Simulation summary

1. Li3ClBr2 (space group Imm2): DFT (r2SCAN) total (electronic + ionic) dielectric constant 4.6
2. Sc3InAl2N6 (space group P-3m1): DFT (PBEsol) total (electronic + ionic) dielectric constant 34.7
3. Al4AsNP2 (space group P-4m2): DFT (PBEsol) (remark: doubtful) total (electronic + ionic) dielectric constant 12.9
4. LiLaNI (space group R3m): DFT (PBEsol) total (electronic + ionic) dielectric constant 13.7